With r2SCAN, we obtain for Mn₂Fe₂Ir₂AlB₂ in Cmmm, orthorhombic a ΔE = E(FM) − E(lowest order, noncollinear included) of 0.0 meV per magnetic atom. With r2SCAN, we obtain for the Mn-Pd compound Mn₂Pd in Cmcm, orthorhombic a ΔE = E(FM) − E(lowest order, noncollinear included) of 247 meV per magnetic atom. With r2SCAN, we obtain for iron vanadium oxide (FeVO₃) in Pna2₁, orthorhombic a ΔE = E(FM) − E(lowest order, noncollinear included) of 145 meV per magnetic atom.